With LAK on r2SCAN geometries, we obtain for an O atom (bonded to 2 In and 1 Zn at 1.92 to 2.14 Å) in low-density amorphous InGaZnO4 (5.24 g/cm³) (defect-free quenched configuration #7) (remark: such values missed their lab check; a learned potential made the glass) a NQCC C_Q for ¹⁷O of 4.10 MHz.